According to LDA, AuInI4 (space group P-3m1, #164) has a mean atomic volume of 31.7 A^3/atom.

At the LDA level, CoNiCu (space group P3m1, #156) (+1.5% biaxial strain in (10-10), no Poisson relaxation) shows a net magnetic moment μ of 0.66 μ_B/atom.